Relaxed structures from a DFT study of these cases:
- La on Si's site with added H near the interface of nitrided SiO2 on the polar faces of 4H-SiC
- La on Si's site near the interface of nitrided SiO2 on the polar faces of 4H-SiC

They can include metastable forms and reference structures, such as a clean host or a free molecule. Learned potentials proposed many of the starting structures, and made any amorphous part.

A periodic cell (C83H4LaN13O62Si121, charge +2), relaxed in HSE06:
284
Lattice="11.0972 0 0 -0.4268 11.089 0 -0.4669 -0.38 26.8402" pbc="T T T"
C 7.977 0.706 0.547
C 2.014 2.064 0.73
C 3.273 7.296 0.696
C 0.192 7.952 0.684
C 10.116 2.945 0.809
C 6.325 6.526 0.758
N 4.991 1.382 0.938
C 1.202 5.064 0.876
N 8.359 8.793 0.902
N 5.39 9.573 0.883
N 10.53 10.975 0.913
N 7.079 3.615 0.983
N 4.179 4.289 0.992
N 9.233 5.831 1.022
N 2.436 10.254 0.959
Si 9.716 1.14 1.308
Si 6.668 1.907 1.345
Si 5.012 7.861 1.288
Si 1.977 8.555 1.334
Si 10.032 9.293 1.295
Si 7.089 10.014 1.254
Si 1.562 0.328 1.363
Si 3.744 2.593 1.367
Si 0.751 3.337 1.429
Si 8.76 4.143 1.429
Si 5.827 4.785 1.437
Si 2.932 5.523 1.429
Si 8.032 7.084 1.406
Si 4.124 10.763 1.367
Si -0.174 6.255 1.465
C 9.667 1.139 3.217
C 6.694 1.861 3.241
C 4.976 7.78 3.208
C 1.976 8.502 3.237
C 10.11 9.243 3.215
C 7.111 10.034 3.188
C 1.562 0.383 3.256
C 3.698 2.597 3.267
C 0.73 3.34 3.3
C 8.813 4.095 3.3
C 5.84 4.837 3.307
C 2.867 5.571 3.301
C -0.135 6.293 3.319
C 7.96 7.064 3.284
C 4.126 10.739 3.259
Si 8.819 10.491 3.832
Si 6.262 0.147 3.869
Si 3.271 0.874 3.883
Si 0.283 1.609 3.872
Si 8.387 2.361 3.873
Si 5.415 3.096 3.884
Si 2.439 3.837 3.902
Si 10.528 4.569 3.907
Si 7.54 5.336 3.913
Si 4.567 6.071 3.902
Si 1.574 6.791 3.9
Si 9.672 7.539 3.891
Si 6.681 8.305 3.855
Si 3.694 9.011 3.86
Si 0.706 9.744 3.864
C 8.814 10.484 5.745
C 6.261 0.145 5.779
C 3.273 0.879 5.786
C 0.28 1.614 5.772
C 8.388 2.363 5.771
C 5.424 3.102 5.778
C 2.432 3.842 5.793
C 10.524 4.579 5.792
C 7.538 5.331 5.801
C 4.562 6.071 5.799
C 1.568 6.793 5.796
C 9.666 7.532 5.78
C 6.676 8.288 5.773
C 3.693 9.009 5.775
C 0.708 9.741 5.772
Si 9.659 1.122 6.348
Si 1.563 0.376 6.374
Si 6.689 1.865 6.397
Si 3.723 2.61 6.368
Si 0.711 3.35 6.364
Si 8.812 4.092 6.385
Si 5.837 4.832 6.404
Si 2.857 5.571 6.402
Si -0.147 6.308 6.391
Si 7.958 7.054 6.401
Si 4.976 7.792 6.41
Si 1.989 8.515 6.403
Si 10.091 9.248 6.367
Si 7.109 10.004 6.391
Si 4.128 10.735 6.393
C 9.643 1.126 8.231
C 1.548 0.37 8.292
C 6.686 1.869 8.307
C 3.739 2.618 8.252
C 0.704 3.362 8.255
C 8.809 4.095 8.274
C 5.835 4.829 8.306
C 2.859 5.57 8.301
C -0.153 6.313 8.285
C 7.959 7.045 8.307
C 4.972 7.786 8.318
C 1.982 8.512 8.304
C 10.083 9.238 8.257
C 7.107 9.998 8.304
C 4.127 10.737 8.298
Si 10.886 -0.121 8.803
Si 2.021 2.124 8.757
Si 10.076 2.845 8.827
Si 7.962 0.633 8.913
Si 4.979 1.369 8.913
Si 7.114 3.598 8.918
Si 4.136 4.341 8.918
Si 1.144 5.106 8.872
Si 9.247 5.811 8.915
Si 6.253 6.554 8.933
Si 0.272 8.03 8.921
Si 8.385 8.765 8.921
Si 5.4 9.504 8.942
Si 2.429 10.223 8.936
Si 3.266 7.292 8.952
C 2.14 2.397 10.571
H 0.389 10.694 10.582
C 10.09 2.837 10.7
C 10.408 10.888 10.695
C 7.996 0.631 10.834
C 4.986 1.368 10.842
C 7.13 3.597 10.827
C 1.151 5.144 10.772
C 9.257 5.801 10.829
C 6.258 6.552 10.841
C 0.262 8.028 10.848
C 8.375 8.75 10.836
C 2.491 10.159 10.795
C 4.164 4.38 10.853
C 3.264 7.273 10.875
C 5.421 9.49 10.866
Si 0.679 3.419 11.165
Si 9.706 1.154 11.419
Si 6.708 1.874 11.443
Si 8.85 4.07 11.424
Si 7.964 7.034 11.438
Si 3.824 2.689 11.467
Si 5.882 4.843 11.479
Si 2.84 5.565 11.499
Si -0.149 6.306 11.484
Si 4.97 7.757 11.501
Si 1.969 8.508 11.483
Si 10.055 9.213 11.471
Si 7.116 9.993 11.464
Si 4.141 10.706 11.464
La 1.753 0.785 12.042
C 0.745 3.213 12.92
C 9.759 1.155 13.341
C 6.684 1.882 13.318
C 8.901 4.045 13.344
C 7.984 7.055 13.308
C 3.647 2.572 13.434
C 5.891 4.828 13.39
C 2.809 5.506 13.43
C -0.139 6.252 13.429
C 4.949 7.725 13.427
C 1.936 8.511 13.4
C 10.117 9.314 13.405
C 7.097 10.011 13.357
C 4.077 10.732 13.424
Si 8.411 2.353 13.92
Si 2.2 3.764 13.923
Si -0.393 4.409 13.882
Si 7.654 5.327 13.931
Si 6.259 0.171 13.985
Si 5.448 3.131 14.029
Si 9.658 7.568 13.985
Si 6.684 8.259 13.986
Si 3.656 8.966 13.975
Si 8.798 10.538 13.962
Si 4.544 5.962 14.067
Si 1.543 6.725 14.111
Si 0.255 1.899 14.204
C 1.529 0.443 14.28
Si 3.404 0.893 14.335
Si 0.679 9.667 14.264
C 0.69 3.458 15.24
O 7.943 5.423 15.537
H 6.703 8.258 15.465
O 8.47 2.178 15.552
O 3.447 8.897 15.591
O 8.617 10.73 15.594
N 6.383 0.436 15.718
O 4.532 5.664 15.694
N 9.496 7.738 15.693
N 5.463 3.141 15.775
O 3.784 1.017 15.886
N 1.606 6.718 15.887
N 0.723 9.301 15.949
Si 8.008 0.752 16.221
H 0.667 3.499 16.325
Si 5.244 1.535 16.424
Si 2.139 8.327 16.374
Si 8.969 6.279 16.453
O 10.329 5.394 16.712
Si 5.021 4.52 16.765
Si 10.44 8.691 16.8
Si 0.584 6.18 17.228
O 6.111 5.208 17.735
O 7.98 0.89 17.788
O 3.92 3.913 17.821
O 8.216 6.759 17.758
O -0.007 7.589 17.791
O 2.63 8.26 17.875
O 9.739 9.636 17.89
O 5.131 1.632 18.026
O 1.145 5.579 18.638
Si 6.877 6.367 18.564
O 5.976 7.7 18.698
O 0.327 0.607 18.789
Si 4.05 2.607 18.8
O 2.617 1.879 18.891
Si 7.646 0.407 19.299
O 2.073 10.332 19.31
O 6.064 10.351 19.309
Si 10.031 10.469 19.25
Si 2.496 8.78 19.394
Si 1.775 0.674 19.527
O 9.037 -0.193 19.809
Si 5.566 8.858 19.758
O 7.444 5.818 19.954
O 3.978 8.777 20.016
O 7.404 1.749 20.147
O 10.146 6.192 20.143
Si 0.685 6.322 20.065
O 1.452 7.773 20.12
O 4.572 2.885 20.28
O -0.358 9.813 20.58
Si 8.805 5.512 20.782
O 8.919 3.889 20.873
O 1.485 0.836 21.121
O 6.272 8.473 21.143
Si 7.908 2.715 21.361
O 1.189 5.605 21.424
Si 5.115 2.648 21.786
Si 0.238 10.697 21.831
O 6.543 3.399 21.917
O 5.418 1.098 22.163
O 8.565 6.13 22.241
O 7.652 10.418 22.173
O 8.633 1.844 22.514
Si 6.64 9.219 22.513
O 10.559 0.121 22.751
O 3.989 3.14 22.808
O 1.271 9.93 22.809
Si 8.999 0.347 23.01
Si 1.286 5.767 23.027
O 5.336 9.831 23.229
Si 5.287 0.246 23.535
Si 7.722 6.61 23.51
O 2.331 6.917 23.457
O 7.341 8.163 23.464
O 1.825 4.37 23.596
O 6.386 5.715 23.685
O -0.106 6.122 23.751
O 3.734 0.215 23.895
Si 3.183 3.675 24.085
Si 2.039 10.367 24.174
O 8.651 0.029 24.576
O 4.573 7.33 24.696
O 6.155 0.865 24.773
O 4.191 4.699 24.823
Si 5.285 5.881 24.841
O 8.628 6.534 24.825
Si 2.977 7.529 24.796
O 2.547 9.057 24.943
O 1.509 0.144 25.138
O 2.654 2.541 25.109
Si 10.116 6.055 25.107
O -0.053 2.174 25.226
O 8.27 2.374 25.362
Si 7.611 0.87 25.506
O 9.976 4.478 25.49
Si 1.42 1.661 25.692
Si 9.731 2.919 25.829
O 2.525 6.718 26.138
O -0.303 7.146 26.138
O 6.112 5.897 26.223
H 0.777 4.687 26.626

A periodic cell (C83H4LaN13O62Si121, charge +1, net moment 1 μB), relaxed in HSE06:
284
Lattice="11.0972 0 0 -0.4268 11.089 0 -0.4669 -0.38 26.8402" pbc="T T T"
C 7.977 0.708 0.546
C 2.013 2.066 0.73
C 3.273 7.298 0.697
C 0.191 7.954 0.684
C 10.116 2.947 0.809
C 6.323 6.529 0.758
N 4.99 1.384 0.936
C 1.201 5.066 0.874
N 8.358 8.795 0.901
N 5.389 9.574 0.882
N 10.529 10.977 0.911
N 7.078 3.617 0.98
N 4.178 4.291 0.99
N 9.232 5.834 1.019
N 2.435 10.256 0.958
Si 9.715 1.142 1.312
Si 6.667 1.909 1.347
Si 5.011 7.863 1.294
Si 1.977 8.557 1.337
Si 10.031 9.295 1.299
Si 7.088 10.015 1.258
Si 1.562 0.33 1.367
Si 3.744 2.595 1.371
Si 0.75 3.34 1.432
Si 8.759 4.146 1.432
Si 5.826 4.788 1.439
Si 2.931 5.525 1.432
Si 8.03 7.086 1.409
Si 4.123 10.765 1.371
Si -0.175 6.257 1.467
C 9.666 1.142 3.216
C 6.694 1.863 3.239
C 4.975 7.782 3.209
C 1.976 8.504 3.236
C 10.109 9.245 3.213
C 7.111 10.037 3.188
C 1.561 0.386 3.255
C 3.698 2.599 3.267
C 0.729 3.343 3.298
C 8.812 4.098 3.298
C 5.839 4.84 3.306
C 2.867 5.574 3.3
C -0.135 6.296 3.317
C 7.959 7.066 3.283
C 4.125 10.741 3.259
Si 8.818 10.493 3.836
Si 6.261 0.149 3.874
Si 3.269 0.876 3.889
Si 0.283 1.612 3.877
Si 8.386 2.364 3.876
Si 5.415 3.099 3.888
Si 2.438 3.84 3.907
Si 10.527 4.572 3.91
Si 7.539 5.338 3.917
Si 4.566 6.073 3.908
Si 1.573 6.793 3.905
Si 9.671 7.541 3.894
Si 6.68 8.307 3.86
Si 3.692 9.013 3.865
Si 0.706 9.746 3.869
C 8.813 10.487 5.743
C 6.26 0.147 5.779
C 3.272 0.881 5.786
C 0.28 1.617 5.77
C 8.386 2.367 5.768
C 5.424 3.105 5.775
C 2.431 3.845 5.791
C 10.523 4.582 5.788
C 7.537 5.334 5.8
C 4.561 6.073 5.8
C 1.568 6.795 5.796
C 9.665 7.534 5.777
C 6.674 8.291 5.774
C 3.692 9.012 5.776
C 0.707 9.744 5.771
Si 1.562 0.38 6.388
Si 9.658 1.127 6.35
Si 6.688 1.869 6.403
Si 3.724 2.612 6.376
Si 0.71 3.354 6.371
Si 8.812 4.095 6.39
Si 5.835 4.833 6.411
Si 2.857 5.571 6.41
Si -0.148 6.311 6.396
Si 7.958 7.057 6.406
Si 4.974 7.795 6.418
Si 1.987 8.517 6.41
Si 10.091 9.25 6.369
Si 7.109 10.006 6.397
Si 4.126 10.738 6.401
C 9.639 1.133 8.226
C 3.741 2.619 8.246
C 0.702 3.367 8.247
C 1.547 0.379 8.295
C 6.684 1.871 8.306
C 8.808 4.097 8.273
C 5.834 4.831 8.307
C 2.859 5.57 8.303
C -0.154 6.318 8.283
C 7.958 7.047 8.306
C 4.971 7.789 8.321
C 1.981 8.513 8.304
C 10.081 9.239 8.251
C 7.106 10.001 8.305
C 4.126 10.739 8.298
Si 10.881 -0.116 8.793
Si 2.024 2.14 8.785
Si 10.081 2.85 8.832
Si 7.96 0.637 8.917
Si 4.975 1.372 8.921
Si 7.114 3.601 8.924
Si 4.134 4.337 8.931
Si 1.142 5.109 8.881
Si 9.247 5.814 8.92
Si 6.253 6.555 8.939
Si 0.271 8.033 8.926
Si 8.385 8.768 8.927
Si 2.428 10.225 8.949
Si 3.265 7.292 8.961
Si 5.398 9.508 8.951
H 0.348 10.648 10.54
C 2.147 2.455 10.566
C 10.099 2.843 10.699
C 10.376 10.872 10.674
C 7.995 0.635 10.833
C 4.981 1.368 10.844
C 7.133 3.598 10.827
C 1.143 5.166 10.771
C 9.257 5.804 10.829
C 6.262 6.554 10.842
C 0.261 8.037 10.85
C 8.372 8.746 10.838
C 2.515 10.123 10.792
C 4.177 4.379 10.86
C 3.268 7.262 10.879
C 5.427 9.492 10.87
Si 0.702 3.433 11.166
Si 9.704 1.161 11.419
Si 6.701 1.875 11.444
Si 8.856 4.07 11.425
Si 7.964 7.034 11.441
Si 3.795 2.687 11.465
Si 5.882 4.845 11.48
Si 2.843 5.56 11.497
Si -0.147 6.316 11.484
Si 4.972 7.758 11.502
Si 1.98 8.503 11.489
Si 10.049 9.211 11.478
Si 7.119 9.995 11.467
Si 4.137 10.703 11.473
La 1.696 0.729 11.99
C 0.746 3.222 12.916
C 9.771 1.158 13.338
C 6.687 1.884 13.318
C 8.904 4.048 13.343
C 7.989 7.057 13.311
C 3.649 2.576 13.439
C 5.895 4.83 13.39
C 2.812 5.511 13.429
C -0.139 6.255 13.428
C 4.953 7.728 13.428
C 1.935 8.519 13.41
C 10.126 9.321 13.413
C 7.101 10.015 13.358
C 4.074 10.735 13.434
Si 8.421 2.353 13.914
Si 2.202 3.765 13.917
Si -0.383 4.402 13.878
Si 7.655 5.326 13.928
Si 6.254 0.172 13.982
Si 5.439 3.129 14.02
Si 9.668 7.573 13.985
Si 6.687 8.263 13.983
Si 3.657 8.971 13.977
Si 8.808 10.544 13.958
Si 4.545 5.965 14.061
Si 1.544 6.728 14.106
Si 0.301 1.886 14.213
C 1.532 0.462 14.311
Si 3.357 0.895 14.343
Si 0.694 9.717 14.292
C 0.698 3.464 15.239
O 8.477 2.181 15.55
O 7.936 5.42 15.539
H 6.707 8.261 15.462
O 3.456 8.874 15.598
O 8.626 10.73 15.594
N 6.395 0.435 15.719
O 4.539 5.668 15.694
N 9.499 7.729 15.697
N 5.475 3.144 15.772
O 3.804 1.02 15.886
N 1.608 6.694 15.889
N 0.73 9.272 15.967
Si 8.018 0.754 16.211
H 0.682 3.513 16.323
Si 5.254 1.536 16.412
Si 8.967 6.271 16.449
Si 2.141 8.305 16.369
O 10.32 5.379 16.724
Si 5.023 4.516 16.753
Si 10.452 8.671 16.803
Si 0.583 6.16 17.221
O 6.103 5.201 17.742
O 7.996 0.888 17.783
O 3.919 3.91 17.815
O 8.214 6.75 17.759
O -0.009 7.564 17.804
O 2.638 8.229 17.875
O 9.743 9.614 17.898
O 5.148 1.635 18.022
O 1.143 5.561 18.639
Si 6.874 6.362 18.557
O 5.976 7.697 18.698
O 0.321 0.602 18.795
Si 4.055 2.6 18.783
O 2.625 1.864 18.883
Si 10.029 10.457 19.247
Si 7.651 0.403 19.285
O 2.064 10.316 19.296
O 6.064 10.351 19.303
Si 2.497 8.765 19.381
Si 1.778 0.662 19.513
O 9.035 -0.204 19.809
Si 5.564 8.858 19.75
O 7.438 5.818 19.956
O 3.976 8.78 20.015
O 7.407 1.742 20.145
O 10.144 6.189 20.146
Si 0.683 6.316 20.053
O 1.456 7.764 20.122
O 4.565 2.878 20.273
O -0.361 9.808 20.585
Si 8.801 5.512 20.777
O 8.914 3.887 20.872
O 1.498 0.825 21.112
O 6.27 8.478 21.139
Si 7.904 2.712 21.355
O 1.182 5.601 21.421
Si 5.109 2.644 21.775
Si 0.241 10.697 21.826
O 6.537 3.395 21.909
O 5.413 1.096 22.161
O 8.563 6.126 22.239
O 7.659 10.413 22.179
O 8.626 1.844 22.513
Si 6.64 9.218 22.509
O 10.564 0.134 22.744
O 3.986 3.14 22.802
O 1.267 9.931 22.813
Si 9.003 0.349 23.009
Si 1.281 5.767 23.021
O 5.338 9.832 23.228
Si 5.288 0.246 23.533
Si 7.721 6.607 23.508
O 2.324 6.919 23.456
O 7.334 8.158 23.462
O 1.824 4.372 23.594
O 6.386 5.709 23.686
O -0.11 6.121 23.75
O 3.736 0.214 23.898
Si 3.181 3.675 24.08
Si 2.038 10.368 24.175
O 8.658 0.032 24.576
O 4.569 7.328 24.681
O 6.16 0.866 24.769
O 4.19 4.697 24.818
Si 5.282 5.881 24.839
O 8.626 6.535 24.823
Si 2.974 7.528 24.793
O 2.547 9.057 24.941
O 1.509 0.146 25.138
O 2.652 2.541 25.103
Si 10.115 6.055 25.108
O -0.053 2.176 25.226
O 8.27 2.376 25.36
Si 7.614 0.87 25.508
O 9.974 4.478 25.487
Si 1.419 1.663 25.695
Si 9.731 2.92 25.832
O 2.53 6.718 26.136
O -0.304 7.149 26.135
O 6.105 5.904 26.221
H 0.78 4.688 26.625

A periodic cell (C83H4LaN13O62Si121, charge +1, net moment 1 μB), relaxed in HSE06:
284
Lattice="11.0972 0 0 -0.4268 11.089 0 -0.4669 -0.38 26.8402" pbc="T T T"
C 7.977 0.701 0.545
C 2.013 2.059 0.729
C 3.273 7.29 0.696
C 0.192 7.946 0.683
C 10.116 2.94 0.809
C 6.323 6.521 0.757
N 4.99 1.376 0.933
C 1.201 5.058 0.874
N 8.358 8.787 0.898
N 5.389 9.566 0.88
N 10.529 10.97 0.909
N 7.079 3.61 0.979
N 4.178 4.283 0.988
N 9.232 5.826 1.017
N 2.434 10.248 0.955
Si 9.715 1.134 1.312
Si 6.666 1.903 1.347
Si 5.011 7.855 1.292
Si 1.977 8.549 1.335
Si 10.031 9.287 1.297
Si 7.088 10.007 1.256
Si 1.561 0.322 1.365
Si 3.744 2.588 1.371
Si 0.75 3.332 1.433
Si 8.759 4.139 1.433
Si 5.826 4.78 1.439
Si 2.932 5.516 1.431
Si 8.031 7.078 1.408
Si 4.123 10.758 1.369
Si -0.175 6.249 1.467
C 9.665 1.135 3.215
C 6.692 1.857 3.237
C 4.976 7.773 3.206
C 1.976 8.494 3.232
C 10.109 9.236 3.21
C 7.111 10.029 3.184
C 1.561 0.377 3.253
C 3.697 2.591 3.265
C 0.729 3.334 3.298
C 8.812 4.091 3.299
C 5.838 4.832 3.306
C 2.867 5.564 3.299
C -0.136 6.286 3.317
C 7.96 7.058 3.282
C 4.126 10.733 3.255
Si 8.819 10.486 3.833
Si 6.262 0.142 3.87
Si 3.269 0.868 3.887
Si 0.283 1.604 3.877
Si 8.385 2.358 3.875
Si 5.411 3.091 3.89
Si 2.437 3.83 3.91
Si 10.527 4.562 3.914
Si 7.538 5.331 3.918
Si 4.565 6.064 3.906
Si 1.574 6.783 3.902
Si 9.671 7.533 3.893
Si 6.681 8.3 3.857
Si 3.693 9.005 3.86
Si 0.706 9.737 3.864
C 8.815 10.479 5.74
C 6.263 0.141 5.772
C 3.272 0.871 5.782
C 0.279 1.606 5.77
C 8.383 2.362 5.765
C 5.416 3.098 5.778
C 2.429 3.833 5.793
C 10.524 4.57 5.793
C 7.534 5.328 5.802
C 4.559 6.064 5.799
C 1.568 6.782 5.791
C 9.666 7.525 5.777
C 6.675 8.285 5.771
C 3.694 9.003 5.769
C 0.709 9.731 5.761
Si 9.655 1.123 6.348
Si 1.563 0.367 6.382
Si 6.685 1.864 6.401
Si 3.715 2.601 6.387
Si 0.711 3.339 6.385
Si 8.81 4.088 6.392
Si 5.831 4.825 6.413
Si 2.855 5.559 6.41
Si -0.146 6.299 6.396
Si 7.958 7.051 6.406
Si 4.975 7.786 6.412
Si 1.989 8.504 6.396
Si 10.094 9.242 6.363
Si 7.111 10.001 6.393
Si 4.131 10.731 6.39
C 9.636 1.126 8.22
C 10.086 9.227 8.25
C 1.548 0.355 8.28
C 6.678 1.87 8.302
C 3.725 2.604 8.26
C 0.704 3.345 8.261
C 8.804 4.095 8.273
C 5.826 4.826 8.311
C 2.856 5.555 8.302
C -0.15 6.307 8.284
C 7.959 7.047 8.309
C 4.973 7.781 8.316
C 1.988 8.494 8.288
C 7.11 9.998 8.3
C 4.136 10.732 8.284
Si 2.018 2.108 8.842
Si 10.075 2.846 8.839
Si 10.455 10.957 8.779
Si 7.952 0.64 8.915
Si 4.969 1.367 8.919
Si 7.109 3.599 8.924
Si 4.125 4.32 8.94
Si 1.141 5.087 8.891
Si 9.248 5.811 8.918
Si 6.254 6.549 8.938
Si 3.27 7.274 8.949
Si 0.282 8.024 8.915
Si 8.393 8.771 8.921
Si 5.405 9.499 8.939
Si 2.437 10.209 8.905
H 0.526 0.582 10.461
C 2.07 2.244 10.642
C 10.773 -0.082 10.669
C 10.071 2.854 10.703
C 2.617 10.042 10.736
C 7.929 0.657 10.831
C 4.96 1.365 10.843
C 7.122 3.608 10.827
C 1.136 5.125 10.775
C 9.259 5.82 10.827
C 6.278 6.559 10.842
C 0.289 8.038 10.841
C 8.434 8.8 10.836
C 4.16 4.344 10.869
C 3.288 7.229 10.873
C 5.459 9.471 10.862
Si 0.722 3.348 11.16
Si 9.619 1.193 11.416
Si 6.663 1.894 11.443
Si 3.7 2.64 11.446
Si 8.848 4.084 11.42
Si 7.988 7.065 11.434
Si 5.866 4.842 11.476
Si 2.833 5.526 11.494
Si -0.137 6.3 11.475
Si 4.985 7.748 11.5
Si 2.009 8.447 11.473
Si 10.136 9.279 11.456
Si 7.136 10.012 11.463
Si 4.204 10.699 11.456
La 1.805 0.371 12.067
C 0.734 3.244 12.914
C 9.737 1.181 13.335
C 6.669 1.9 13.32
C 8.891 4.067 13.342
C 7.994 7.081 13.304
C 3.636 2.585 13.449
C 5.887 4.843 13.39
C 2.807 5.516 13.432
C -0.141 6.271 13.424
C 4.954 7.736 13.427
C 1.938 8.539 13.405
C 10.145 9.356 13.409
C 7.1 10.029 13.357
C 4.065 10.745 13.428
Si 8.402 2.375 13.921
Si 2.182 3.768 13.922
Si -0.394 4.415 13.875
Si 7.648 5.345 13.919
Si 6.253 0.19 13.982
Si 5.424 3.143 14.017
Si 9.673 7.592 13.972
Si 6.689 8.278 13.98
Si 3.664 8.978 13.979
Si 8.803 10.571 13.955
Si 4.539 5.971 14.062
Si 1.54 6.729 14.106
Si 0.279 1.916 14.161
Si 0.683 9.703 14.333
C 1.517 0.484 14.389
Si 3.374 0.941 14.36
C 0.673 3.467 15.239
O 7.926 5.45 15.531
H 6.709 8.274 15.459
O 8.458 2.201 15.558
O 3.454 8.882 15.598
O 8.629 10.747 15.594
N 6.393 0.443 15.72
O 4.532 5.679 15.697
N 9.509 7.75 15.689
N 5.466 3.154 15.774
O 3.806 1.018 15.906
N 1.601 6.709 15.891
N 0.74 9.289 15.998
Si 8.017 0.767 16.212
H 0.646 3.507 16.324
Si 5.26 1.548 16.42
Si 8.962 6.294 16.44
Si 2.152 8.305 16.382
O 10.309 5.397 16.722
Si 5.02 4.527 16.755
Si 10.447 8.68 16.817
Si 0.575 6.168 17.223
O 6.108 5.211 17.737
O 8.21 6.778 17.749
O 7.993 0.892 17.785
O 3.922 3.921 17.824
O -0.011 7.573 17.811
O 2.651 8.228 17.885
O 9.736 9.624 17.906
O 5.157 1.648 18.029
O 1.141 5.566 18.637
Si 6.876 6.372 18.552
O 5.971 7.702 18.7
O 0.332 0.604 18.793
Si 4.061 2.61 18.79
O 2.635 1.866 18.888
Si 7.652 0.412 19.29
O 2.071 10.317 19.301
O 6.072 10.354 19.311
Si 10.031 10.469 19.252
Si 2.504 8.767 19.392
Si 1.786 0.665 19.517
O 9.042 -0.179 19.815
Si 5.569 8.861 19.758
O 7.446 5.823 19.945
O 3.982 8.785 20.028
O 7.401 1.75 20.146
O 10.146 6.193 20.147
Si 0.685 6.316 20.056
O 1.46 7.764 20.126
O 4.569 2.889 20.28
O -0.36 9.813 20.585
Si 8.802 5.514 20.776
O 8.915 3.89 20.872
O 1.501 0.828 21.114
O 6.28 8.474 21.141
Si 7.906 2.715 21.358
O 1.185 5.597 21.419
Si 5.113 2.646 21.781
Si 0.244 10.7 21.828
O 6.541 3.397 21.918
O 5.416 1.097 22.16
O 8.559 6.128 22.236
O 7.665 10.411 22.177
O 8.631 1.843 22.511
Si 6.646 9.217 22.512
O 10.568 0.134 22.748
O 3.987 3.136 22.806
O 1.271 9.929 22.81
Si 9.006 0.349 23.01
Si 1.282 5.763 23.021
O 5.342 9.832 23.224
Si 5.29 0.245 23.532
Si 7.72 6.605 23.509
O 2.324 6.914 23.454
O 7.338 8.158 23.466
O 1.824 4.367 23.593
O 6.385 5.71 23.683
O -0.111 6.116 23.747
O 3.738 0.21 23.896
Si 3.181 3.671 24.083
Si 2.04 10.364 24.174
O 8.657 0.03 24.575
O 4.569 7.326 24.681
O 6.161 0.863 24.768
O 4.189 4.695 24.818
Si 5.282 5.878 24.84
O 8.627 6.527 24.822
Si 2.975 7.523 24.793
O 2.547 9.052 24.939
O 1.511 0.142 25.135
O 2.651 2.537 25.104
Si 10.116 6.049 25.107
O -0.053 2.169 25.225
O 8.271 2.371 25.359
Si 7.614 0.866 25.509
O 9.976 4.472 25.484
Si 1.419 1.658 25.696
Si 9.732 2.914 25.833
O 2.529 6.712 26.134
O -0.303 7.142 26.133
O 6.107 5.898 26.22
H 0.777 4.681 26.625
